| crystal | space group | method | result |
|---|---|---|---|
| Sc₅MgCu₄ | No. 123 | r2SCAN meta-GGA | 400–700 nm absorption cross section per volume of a sphere in water in the small-particle limit 28 μm²/μm³; 700–1350 nm absorption cross section per volume of a sphere in water in the small-particle limit 7.9 μm²/μm³ |
| Tl₃UNp₂S₆ | No. 12 | HSE06 hybrid DFT | computed min. direct gap 1.14 eV |
| Sc2Pd2Ga | C2/c | r2SCAN meta-GGA | cell volume per atom 17.8 Å^3/atom |
| Rb₂MoAs₂O₉ | No. 2 | r2SCAN meta-GGA | mean Bader atomic volume of rubidium 26.8 Å^3; mean Bader atomic volume of molybdenum 8.9 Å^3; mean Bader atomic volume of arsenic 7.9 Å^3; mean Bader atomic volume of oxygen 16.8 Å^3 |
| La₃Au₂Si₃ | No. 63 | r2SCAN meta-GGA | La 5d electron count per atom (filled states) 2.1; La 5d-band center vs. EF (occupied states) -2.43 eV; La 4f electron count per atom (filled states) 0.2; La 4f-band center vs. EF (occupied states) -1.99 eV; Au 5d electron count per atom (filled states) 9.5; Au 5d-band center vs. EF (occupied states) -5.50 eV |
| Pd₂Au₃In₂ | No. 12 | r2SCAN meta-GGA | mean Bader atomic volume of palladium 17.4 Å^3; mean Bader atomic volume of gold 19.4 Å^3; mean Bader atomic volume of indium 15.3 Å^3 |
| PdPtAgBi | No. 216 | r2SCAN meta-GGA | imaginary part of the interband dielectric function at 0.5 eV 17; imaginary part of the interband dielectric function at 0.75 eV 49; imaginary part of the interband dielectric function at 1 eV 54; imaginary part of the interband dielectric function at 1.25 eV 18; imaginary part of the interband dielectric function at 1.5 eV 8.2; imaginary part of the interband dielectric function at 2 eV 16 |
| Sc2FeIr5B2 | P4/mbm | r2SCAN meta-GGA | local magnetic moment on Fe 3.40 μB |
| CdMnSnCl₆ | No. 163 | r2SCAN+U+rVV10 shifted to the HSE06 gap | threshold energy for direct absorption of 1 per micrometer 3.87 eV; computed E_onset − Eg 0.06 eV; threshold energy for direct absorption of 10 per micrometer 4.07 eV; α at 589 nm (direct transitions only) 0.00 per μm; theoretical maximum power conversion efficiency of a 0.5 μm thick solar cell from direct absorption 0.1 % |
| CaAg₃Zn | No. 107 | r2SCAN meta-GGA | magnitude of the Zn quadrupole coupling constant 11.0 MHz; maximum zinc nuclear quadrupole resonance (NQR) frequency 3.31 MHz |
| Ca₄RhPt | No. 15 | r2SCAN meta-GGA | elastic modulus c46 2.4 GPa |
| Ca₂AuSn₂ | No. 12 | r2SCAN meta-GGA | average interband dielectric loss factor ε″ over the 800–2500 nm band 12 |